Relaxed structures from a DFT study of one Ar atom on free-standing graphene with a divacancy rebuilt as three pentagons and three heptagons

They can include metastable forms, forms that only their symmetry keeps from distorting, and reference structures, such as a clean host or a free molecule. Many lattices were held, and may come from another functional. Learned potentials proposed many of the starting structures, and made any amorphous part.

A sheet (1 Ar and 70 C atoms), relaxed in r2SCAN+rVV10:
71
Lattice="14.7365 0 0 -7.3683 12.7622 0 0 0 14" pbc="T T F"
C 0 0.011 5.376
C 1.493 0.015 5.374
C 3.753 0.708 5.376
C 6.214 0.717 5.378
C 8.71 0.723 5.378
C 11.261 0.732 5.379
C 2.422 1.211 5.376
C -0.743 1.306 5.378
C 4.964 1.416 5.377
C 7.451 1.425 5.378
C 9.959 1.431 5.379
C 12.484 1.51 5.378
C -0.171 2.708 5.377
C 2.361 2.665 5.377
C 4.907 2.82 5.378
C 7.394 2.845 5.378
C 9.852 2.858 5.379
C 12.257 2.915 5.378
C 1.118 3.383 5.377
C 3.616 3.441 5.377
C 6.138 3.54 5.378
C -1.273 3.61 5.377
C 8.61 3.565 5.378
C 11.039 3.61 5.378
C 1.163 4.857 5.377
C 3.629 4.877 5.377
C -1.265 5.012 5.377
C 6.125 4.956 5.377
C 8.587 4.999 5.378
C 11.019 5.041 5.378
C 2.4 5.587 5.377
C 4.868 5.617 5.377
C -2.495 5.745 5.377
C -0.021 5.665 5.377
C 7.354 5.694 5.378
C 9.788 5.759 5.378
C 2.421 7.029 5.377
C 4.874 7.041 5.377
C -0.012 7.091 5.377
C 7.347 7.123 5.377
C -2.5 7.17 5.377
C 9.768 7.2 5.377
C 3.652 7.747 5.378
C -1.243 7.831 5.377
C 1.22 7.788 5.377
C 6.103 7.775 5.377
C -3.738 7.91 5.376
C 8.53 7.929 5.376
C -1.227 9.245 5.377
C 1.245 9.221 5.378
C 3.672 9.178 5.378
C 6.097 9.179 5.377
C -3.749 9.346 5.375
C 8.486 9.404 5.374
C 0.027 9.941 5.378
C 2.486 9.929 5.378
C 4.891 9.875 5.378
C -2.46 9.966 5.376
C -5.005 10.124 5.373
C 7.199 10.076 5.375
C 5.117 11.278 5.378
C -2.402 11.37 5.376
C 0.084 11.361 5.378
C 2.592 11.358 5.379
C 6.627 11.488 5.376
C -4.943 11.572 5.371
C -3.613 12.078 5.374
C -1.153 12.069 5.377
C 1.342 12.064 5.378
C 3.892 12.056 5.379
Ar -6.322 11.147 8.629

A sheet (1 Ar and 70 C atoms), relaxed in r2SCAN+rVV10:
71
Lattice="14.7365 0 0 -7.3683 12.7622 0 0 0 14" pbc="T T F"
C 0.001 0.004 5.341
C 1.494 0.008 5.342
C 3.754 0.701 5.343
C 6.215 0.71 5.343
C 8.711 0.717 5.341
C 11.262 0.726 5.336
C 2.423 1.205 5.343
C -0.742 1.299 5.337
C 4.965 1.409 5.343
C 7.452 1.419 5.342
C 9.96 1.425 5.335
C 12.485 1.504 5.329
C -0.17 2.702 5.337
C 2.362 2.659 5.343
C 4.909 2.813 5.343
C 7.395 2.838 5.34
C 9.853 2.851 5.329
C 12.258 2.908 5.32
C 1.119 3.377 5.341
C 3.617 3.435 5.343
C 6.139 3.534 5.342
C -1.272 3.603 5.329
C 8.612 3.559 5.335
C 11.04 3.603 5.321
C 1.164 4.851 5.342
C 3.631 4.871 5.344
C 6.126 4.949 5.342
C -1.264 5.006 5.334
C 8.588 4.993 5.336
C 11.02 5.034 5.329
C 2.401 5.581 5.344
C 4.869 5.61 5.344
C -2.494 5.738 5.333
C -0.02 5.659 5.341
C 7.355 5.687 5.34
C 9.789 5.752 5.334
C 2.422 7.023 5.345
C 4.875 7.035 5.344
C -0.011 7.085 5.343
C 7.348 7.116 5.341
C -2.499 7.164 5.339
C 9.769 7.193 5.338
C 3.653 7.74 5.345
C -1.242 7.824 5.342
C 1.221 7.781 5.345
C 6.105 7.768 5.343
C -3.737 7.903 5.339
C 8.532 7.923 5.34
C -1.226 9.238 5.344
C 1.246 9.214 5.345
C 3.673 9.172 5.345
C 6.098 9.172 5.344
C -3.748 9.339 5.341
C 8.487 9.397 5.341
C 0.028 9.935 5.345
C 2.487 9.923 5.345
C 4.892 9.869 5.345
C -2.46 9.96 5.343
C -5.005 10.117 5.342
C 7.2 10.07 5.342
C 5.118 11.272 5.343
C -2.401 11.364 5.344
C 0.085 11.355 5.345
C 2.593 11.351 5.344
C 6.628 11.482 5.342
C -4.942 11.565 5.342
C 3.893 12.05 5.342
C -3.613 12.071 5.343
C -1.152 12.062 5.344
C 1.343 12.058 5.344
Ar 11.269 2.712 8.68

A sheet (1 Ar and 70 C atoms), relaxed in r2SCAN+rVV10:
71
Lattice="14.7365 0 0 -7.3683 12.7622 0 0 0 14" pbc="T T F"
Ar 11.258 2.388 5.329
C 2.422 7.022 8.65
C 4.875 7.034 8.65
C 3.652 7.74 8.649
C 1.22 7.781 8.65
C 1.245 9.214 8.649
C 3.673 9.171 8.649
C 0.027 9.934 8.65
C 2.486 9.922 8.649
C 4.892 9.868 8.65
C 0.001 0.004 8.654
C 1.494 0.008 8.652
C 3.754 0.701 8.651
C 6.215 0.71 8.651
C 8.711 0.716 8.654
C 11.262 0.725 8.66
C 2.422 1.204 8.652
C -0.742 1.298 8.657
C 4.965 1.409 8.651
C 7.451 1.418 8.652
C 9.96 1.424 8.66
C 12.485 1.503 8.664
C -0.17 2.701 8.656
C 2.362 2.658 8.651
C 4.908 2.813 8.651
C 7.395 2.838 8.653
C 9.853 2.851 8.664
C 12.258 2.908 8.671
C 1.119 3.376 8.652
C 3.617 3.434 8.651
C 6.139 3.533 8.651
C -1.272 3.602 8.662
C 8.612 3.558 8.658
C 11.04 3.603 8.67
C 1.164 4.85 8.652
C 3.63 4.87 8.65
C 6.126 4.949 8.651
C -1.264 5.005 8.658
C 8.588 4.992 8.657
C 11.02 5.034 8.663
C 2.401 5.58 8.65
C 4.868 5.61 8.65
C -2.495 5.738 8.659
C -0.02 5.658 8.653
C 7.355 5.687 8.653
C 9.789 5.752 8.658
C -0.012 7.084 8.651
C 7.348 7.116 8.652
C -2.5 7.163 8.654
C 9.769 7.192 8.655
C -1.242 7.824 8.652
C 6.104 7.768 8.65
C -3.737 7.903 8.654
C 8.531 7.922 8.653
C -1.226 9.238 8.651
C 6.098 9.172 8.65
C -3.749 9.338 8.652
C 8.487 9.397 8.652
C -2.46 9.959 8.651
C -5.005 10.117 8.652
C 7.2 10.069 8.652
C 5.118 11.271 8.652
C -2.402 11.363 8.651
C 0.085 11.354 8.65
C 2.593 11.351 8.651
C 6.628 11.481 8.652
C -4.943 11.565 8.652
C 3.893 12.049 8.653
C -3.613 12.071 8.651
C -1.153 12.062 8.651
C 1.342 12.057 8.651
